{"formula": "(0001) alpha-Ga2O3 surface", "sg": "R-3c, rhombohedral", "case": "d_slab = 13.4 Å", "xc": "PBEsol", "mean nearest-neighbor separation [Å]": 1.896, "film thickness t from the outermost nuclear positions [Å]": 11.37, "minimum atomic pair distance r_min [Å]": 1.782}